DFT results

Task: estimate the r²SCAN result for Cs2SiO2(OH)2 (P-1).
Answer: rigidity modulus 6 GPa and Young modulus 18 GPa

Q: What does r²SCAN give for La2NiGa10 (I4/mmm)?
A: The rigidity modulus is 44 GPa and the Young modulus is 112 GPa.

Q: What does r²SCAN give for ZrTiSb (I4/mmm)?
A: The rigidity modulus is 52 GPa and the Young modulus is 135 GPa.

Task: estimate the r2SCAN+rVV10 result for cadmium polonide (F-43m).
Answer: rigidity modulus 11 GPa and Young modulus 30 GPa

Q: What does r2SCAN+U give for lammerite-β (cupric arsenate)?
A: The rigidity modulus is 44 GPa and the Young modulus is 115 GPa.

Q: What does r²SCAN give for CoRu3 (P63/mmc)?
A: The rigidity modulus is 155 GPa and the Young modulus is 395 GPa.

Q: What does r²SCAN give for Mg4Rh7P6 (Im-3m)?
A: The rigidity modulus is 83 GPa and the Young modulus is 213 GPa.

Task: estimate the r2SCAN+rVV10 result for Sr5Bi2Te2Se6 (P-3m1).
Answer: rigidity modulus 24 GPa and Young modulus 59 GPa

Task: estimate the r²SCAN result for Al4SiO8 (P21).
Answer: rigidity modulus 89 GPa and Young modulus 228 GPa

Q: What does r²SCAN give for MgIn2Ge2 (P-3m1)?
A: The rigidity modulus is 16 GPa and the Young modulus is 43 GPa.

Task: estimate the r2SCAN+U result for VOF2 (Cc).
Answer: rigidity modulus 39 GPa and Young modulus 79 GPa

Q: What does r²SCAN give for Mn3Al2Ge (Cmmm)?
A: The rigidity modulus is 78 GPa and the Young modulus is 188 GPa.

Task: estimate the r²SCAN result for HfMoP (P-62m).
Answer: rigidity modulus 129 GPa and Young modulus 322 GPa

Task: estimate the GGA-PBEsol result for KCo2Se2 (I4/mmm).
Answer: rigidity modulus 29 GPa and Young modulus 72 GPa

Q: What does r²SCAN give for SmCr4Al8 (I4/mmm)?
A: The rigidity modulus is 85 GPa and the Young modulus is 198 GPa.

Q: What does r2SCAN+U give for Ti4O5 (I4/m)?
A: The rigidity modulus is 100 GPa and the Young modulus is 253 GPa.